[Ni(C3H2O4)(H2O)4] = [Ni(C3H2O4)(OH)(H2O)3]⁻ + H⁺ in aqueous solution, ligand, in any protonation state: malonate
functional: LC-ωPBE-D3(BJ)/SMD//B3LYP-D4 with no outer waters and a literature proton hydration energy
remark: the same calculation in ωB97M-V/SMD missed its lab check; the method's mean absolute error on like measurements is 4.1 log units
dissociation constant (pKa, 25 °C): 15.7

acid dissociation C6H7O7⁻ ⇌ C6H6O7²⁻ + H⁺ in aqueous solution, ligand, in any protonation state: citrate
functional: ωB97M-V/SMD//B3LYP-D4 with no outer waters and a literature proton hydration energy
remark: this method missed its lab check; the method's mean absolute error on like measurements is 3.0 log units
dissociation constant (pKa, 25 °C): 3.2
standard-state reaction Gibbs free energy (25 °C): 18.3 kJ mol⁻¹